We ran r²SCAN, averaged at 300 K on BaTeO3 (barium tellurite) in R3m, no. 160 and found that its mean hole mass is 1.21 mₑ.
When BaCuBi3 in Pm-3m, no. 221 is calculated with r²SCAN+rVV10, the net magnetic moment is 0.00 μB/atom.
When SrRh4Ga3Ge3 in P-6m2, no. 187 is calculated with r2SCAN meta-GGA, the share of sunlight that a flat surface absorbs is 36 %, the plasmonic quality −ε1/ε2 at 633 nm is 0.40, the reflectance at 633 nm is 61 %, the transmittance of daylight through a film 10 nm thick is 29 %, the contrast of the reflectance between polarisations at 633 nm is 6 points and the mean ε2 of the transitions between bands from 800 to 2500 nm is 52.1.
We ran r²SCAN+rVV10 with independent particles and r²SCAN+rVV10's gap, at long wavelengths on BaAg2S2 in R-3m, no. 166 and found that its long-wave birefringence by independent particles is 0.225 and its long-wave refractive index by independent particles is 2.67.